Calculated properties

| formula | system | functional | remark | result |
|---|---|---|---|---|
| the gas-phase oxidative addition Ru(PhEt) + SiH2Cl2 → Ru(SiH2Cl)(PhEt)Cl | PhEt: ethylbenzene | ωB97X-D3(BJ) | - | net atomic charge of Ru in the product from Hirshfeld population analysis 0.25 e |
| the gas-phase reaction Ru(chd)(CO)2 + Si(NH2)4 → RuH(NHSi(NH2)3)(chd)(CO)2 | second reactant: a molecular model of an amino group; surface modeled: silicon nitride; chd: 1,3-cyclohexadiene | ωB97X-D3(BJ) | a species has a lower, rearranged form; the path may end in a higher isomer of the product | net atomic charge of Ru in the product from Hirshfeld population analysis 0.37 e |
| gas-phase oxidative addition Ru(PhEt) + HCl → RuH(PhEt)Cl | PhEt: ethylbenzene | ωB97X-D3(BJ) | - | net atomic charge of Ru in the product from Hirshfeld population analysis 0.32 e |
| gas-phase reaction RuO4 + SiH(OSiH3)3 → RuO2(OSi(OSiH3)3)(OH) | second reactant: a molecular model of a hydride; surface modeled: silica | ωB97X-D3(BJ) | - | net atomic charge of Ru in the product from Hirshfeld population analysis 0.91 e; Hirshfeld charge of the reaction-site Si atom in the product 0.58 e |
| gas-phase reaction RuO4 + B(OH)(OSiH3)2 → RuO3(OB(OSiH3)2)(OH) | second reactant: a molecular model of boron's hydroxyl; surface modeled: silica | ωB97X-D3(BJ) | a species has a lower, rearranged form | net atomic charge of Ru in the product from Hirshfeld population analysis 1.07 e |
| gas-phase reaction Ru(chd)(CO)2 + cyclo[NHSiH2NHSiH2] → RuH(cyclo[NSiH2NHSiH2])(chd)(CO)2 | second reactant: a molecular model of a silazane ring of two Si; surface modeled: silicon nitride; chd: 1,3-cyclohexadiene | ωB97X-D3(BJ) | the path may end in a higher isomer of the product | net atomic charge of Ru in the product from Hirshfeld population analysis 0.37 e |
| oxidative addition step from Ru(dmbd)(CO)2 and CH3CH2I to Ru(C2H5)(dmbd)I(CO)2 (gas phase) | dmbd: 2,3-dimethylbutadiene | ωB97X-D3(BJ) | - | net atomic charge of Ru in the product from Hirshfeld population analysis 0.32 e |
| gas-phase oxidative addition Ru(C2H5)Cp(CO) + Si2H6 → Ru(C2H5)(SiH3)2Cp(CO) | - | ωB97X-D3(BJ) | the bond is only partly broken in the product | net atomic charge of Ru in the product from Hirshfeld population analysis 0.27 e |